Compound; Space group; System; Theory; Theoretical band gap [eV]
BaPbAl₄S₈; P422; -3% biaxial strain in the (100) plane; HSE06; 4.0